Computed values

## Zr(HPO4)2 [I41cd]
r2SCAN shifted to the HSE06 gap results
ordinary-ray index of refraction at a wavelength of 589 nm: 1.59
refractive index n_c at 589 nm: 1.62